First-principles data

amorphous In-Ga-Zn oxide (In:Ga:Zn = 1:1:2), O atom (bonded to 2 Ga and 1 Zn at 1.91 to 1.95 Å), defect-free, quenched sample 6; LAK on r2SCAN geometries (remark: such values missed their lab check; a learned potential made the glass); quadrupole coupling C_Q of ¹⁷O: 4.30 MHz
Σ55 (756)[11-2] symmetric tilt grain boundary in bcc W; RPBE (remark: not checked against measurements); work of separation: 4.41 J/m²
BO* dissociation to B* and O* on the Si-terminated NiSi$_{2}$(111) surface; harmonic transition-state theory on RPBE//rev-vdW-DF2; log10 of the forward rate constant in s⁻¹ (200 °C): -10.0; log10 of the forward rate constant in s⁻¹ (300 °C): -5.9; log10 of the forward rate constant in s⁻¹ (400 °C): -3.1; log10 of the backward rate constant in s⁻¹ (300 °C, per site at unit coverages): 7.5
wurtzite AlN doped with Si (6.25% of cation sites), charge-compensated by cation vacancies (2.08% of cation sites), film orientation (0001), +2% biaxial strain, Al$_{44}$Si$_{3}$N$_{48}$ simulation cell, one quasi-random structure; r2SCAN+rVV10 (remark: not checked against measurements); lattice constant a: 3.157 Å; lattice constant c: 4.907 Å